formula; system; functional; remark; C_Q(⁶⁷Zn) [MHz]; EFG asymmetry parameter η
a-InGaZnO4 at a low density of 5.24 g/cm³; Zn atom (bonded to 5 O at 1.92 to 2.26 Å), quenched structure 2, no defects; r²SCAN; "such values missed their lab check; a learned potential made the glass"; -13.3; 0.05